complex of one sulfur vacancy and 2 hydrogen atoms near the interface of amorphous Al2O3 on single-layer MoS2, 1.5 Å from interface 1, on the MoS2 monolayer side by HSE06+D3(BJ) (remark: one site in one model; not checked against measurements) => E_bind(2 H) referenced to free atoms, positive for binding, q = +1 for both initial and final states 7.39 eV, E_bind(2 H) referenced to free atoms, positive for binding, q = 0 for both initial and final states 6.33 eV, binding energy (positive if bound) relative to 2 free H atoms (Fermi level at the VBM of monolayer MoS2) 8.10 eV, binding energy (positive if bound) relative to 2 free H atoms (Fermi level at mid-gap of monolayer MoS2) 6.44 eV, binding energy (positive if bound) relative to 2 free H atoms (Fermi level at the CBM of monolayer MoS2) 5.54 eV
Ag in Fm-3m, free-standing 0.71 nm thick (111) film, 3 atomic layers, with 6.9 F atoms/nm² adsorbed in an ordered layer on the top face, 300 K, current along [1-21] by RPBE on rescaled r2SCAN geometries (remark: not checked against measurements) => ballistic conductance per unit width for a Fermi level shift of -0.2 eV 6.23 G₀/nm, ballistic conductance per unit width for a Fermi level shift of -0.1 eV 6.36 G₀/nm, ballistic conductance per unit width for a Fermi level shift of +0.1 eV 6.46 G₀/nm, ballistic conductance per unit width for a Fermi level shift of +0.2 eV 6.59 G₀/nm
two-layer WSSe stack with atomic planes Se, W, S, S, W, Se from bottom to top, in AbA AbA stacking, biaxially strained by +4%, stacking written from the bottom layer up, anion sites capitalized by r2SCAN+rVV10 (remark: not checked against measurements) => energy measured from that of the AbA BcB registry 81.43 meV per unit cell, van der Waals gap (distance between facing atomic planes) 3.714 Å
isolated Ag adatom at the B-type step (triangular microfacet) on Os(0001) by DFT (PBEsol) (remark: the same calculation in r2SCAN+rVV10 missed its lab check on barriers) => terrace migration energy for hopping, upper terrace 0.097 eV, diffusion barrier for hopping along the lower step edge 0.440 eV, downhill hopping barrier across the step, from the upper edge 0.444 eV, additional step-edge barrier for hopping down, taken as descent saddle energy minus terrace saddle energy 0.329 eV
amorphous mixed oxide of indium, gallium and zinc in the atomic proportions 2:1:3, In atom (neighbours O at 2.10, 2.16, 2.16, 2.45 and 2.47 Å; H at 1.83 Å; nearest metal Zn at 3.03 Å; 1.83 Å from the defect) at an O vacancy holding two H (charge 0; as two H on metals; the missing O was bonded to 4 In; nearest metals In at 2.2 Å, In at 2.3 Å, In at 2.4 Å, In at 2.8 Å and Zn at 3.0 Å) by HSE06 on r2SCAN geometries (remark: such values missed their lab check, which had only other elements; a learned potential made the glass) => QCC C_Q for In-115 226 MHz, quadrupolar asymmetry 0.72
hydrogenated amorphous silicon carbonitride (SiCN:H) with 21% H (modelled as Si46N32C26H28), reaction Si-N + HCl → Si-Cl + H-N of one molecule with one Si-N bond, at one 1.73 Å bond picked as typical, with the attacked Si bonded to 1 H, 2 N and 1 C, and the leaving N to 3 Si at angles of 123° and 126° to the bond by r2SCAN on r2SCAN+rVV10 geometries (remark: the same calculation in r2SCAN+rVV10 missed its lab check on reaction energies; the glass is a bond-switching model; other bonds change too; this glass's gap and easiest reactions may be those of defects; the molecule splits at another bond first; the attacked bond doesn't fully break) => reaction energy ΔE referenced to the isolated molecule and the bare glass, negative if favorable 2.62 eV
amorphous SiO2 with 4.1 F atoms/nm², Hf atom (bonded to 4 O, and to O of the surface) of intact adsorbed Hf(OMe)4, adsorption density 0.69 nm⁻² by r2SCAN ΔSCF on r2SCAN+rVV10 geometries (remark: its lab check passed, but had no case like this; one small patch, and a learned potential made the glass; the surface is metastable, as it has a lower form; its calibration, in a metal, may not carry over; at best metastable, as a reacted form is lower; less sure for a transition metal in a compound) => Hf 4f7/2 core-level binding energy (CLBE, from the surface's pre-adsorption vacuum level, aligned to one measured peak) 22.53 eV
amorphous oxide of Ga and Zn in the atomic ratio 1:2, Zn atom (bonded to 4 O; 3.12 Å from the defect) at interstitial H (charge +1; as a hydroxyl; nearest metals Zn at 2.3 Å, Zn at 2.5 Å, Ga at 2.6 Å, Zn at 2.8 Å and Ga at 2.9 Å) by r2SCAN meta-GGA (remark: such values missed their lab check; a learned potential made the glass; includes a lasting rearrangement of the glass) => ⁶⁷Zn NQCC (C_Q) 25.6 MHz, quadrupolar asymmetry 0.57